Calculated properties

Within the study of doping limits (r2SCAN+rVV10, against HSE06's band edges), Ca2Ga2O2Se3 (P-3m1) is found to have a n-type doping limit below the conduction-band bottom of -0.10 eV and a p-type doping limit above the valence-band top of -0.62 eV.

double perovskite Sr2NdBiO6 was studied in the study of doping limits (r2SCAN, against HSE06's band edges), where its n-type doping limit below the conduction-band bottom equals 0.93 eV and its p-type doping limit above the valence-band top equals 1.68 eV.

Within the study of doping limits (r2SCAN+rVV10, against HSE06's band edges), monoclinic ErCu2ScTe4 (#10) is found to have a n-type doping limit below the conduction-band bottom of 0.69 eV and a p-type doping limit above the valence-band top of -0.45 eV.

Within the study of doping limits (r2SCAN, against HSE06's band edges), LaAuO2 (P63/mmc) is found to have a n-type doping limit below the conduction-band bottom of 1.27 eV, a p-type doping limit above the valence-band top of 0.41 eV and a lower doping limit of 0.41 eV.

Within the study of doping limits (r2SCAN+rVV10, against HSE06's band edges), orthorhombic K2CuP (#63) is found to have a n-type doping limit below the conduction-band bottom of 0.11 eV, a p-type doping limit above the valence-band top of -0.75 eV and a lower doping limit of -0.75 eV.

Within the study of doping limits (r2SCAN+rVV10, against HSE06's band edges), Li2BaSnTe4 (I-42m) is found to have a n-type doping limit below the conduction-band bottom of -0.05 eV and a p-type doping limit above the valence-band top of 0.04 eV.

Cu2CdGeTe3S (Cm) was studied in the study of doping limits (r2SCAN, against HSE06's band edges), where its n-type doping limit below the conduction-band bottom equals 0.27 eV, its p-type doping limit above the valence-band top equals -0.10 eV and its higher doping limit equals 0.27 eV.

rhombohedral Ba2SrTeO6 (#148) was studied in the study of doping limits (r2SCAN, against HSE06's band edges), where its n-type doping limit below the conduction-band bottom equals 1.51 eV, its p-type doping limit above the valence-band top equals 1.04 eV and its lower doping limit equals 1.04 eV.

Within the study of doping limits (r2SCAN, against HSE06's band edges), tetragonal Ga2GeS (#122) is found to have a n-type doping limit below the conduction-band bottom of 0.29 eV, a p-type doping limit above the valence-band top of 0.21 eV and a lower doping limit of 0.21 eV.

Within the study of doping limits (r2SCAN, against HSE06's band edges), Dy3TaO7 (C2221) is found to have a n-type doping limit below the conduction-band bottom of 1.02 eV and a p-type doping limit above the valence-band top of 1.27 eV.

hexagonal CaAgP (#189) was studied in the study of doping limits (r2SCAN, against HSE06's band edges), where its n-type doping limit below the conduction-band bottom equals -0.21 eV and its p-type doping limit above the valence-band top equals -0.86 eV.

Within the study of doping limits (r2SCAN, against HSE06's band edges), rhombohedral Pb4SnTeS4 (#160) is found to have a n-type doping limit below the conduction-band bottom of 0.159 eV and a p-type doping limit above the valence-band top of -0.03 eV.

Within the study of doping limits (r2SCAN, against HSE06's band edges), stannite Cu2ZnSiTe4 (I-42m) is found to have a n-type doping limit below the conduction-band bottom of 0.67 eV, a p-type doping limit above the valence-band top of -0.11 eV and a higher doping limit of 0.67 eV.

Within the study of doping limits (r2SCAN+rVV10, against HSE06's band edges), tetragonal Rb4ZrTe4 (#137) is found to have a n-type doping limit below the conduction-band bottom of 0.051 eV.

Zn4B6O13 (I-43m) was studied in the study of doping limits (r2SCAN, against HSE06's band edges), where its n-type doping limit below the conduction-band bottom equals 0.33 eV and its p-type doping limit above the valence-band top equals 1.11 eV.

rhombohedral Al4C3 was studied in the study of doping limits (r2SCAN+rVV10, against HSE06's band edges), where its n-type doping limit below the conduction-band bottom equals -0.18 eV, its p-type doping limit above the valence-band top equals 0.08 eV and its higher doping limit equals 0.08 eV.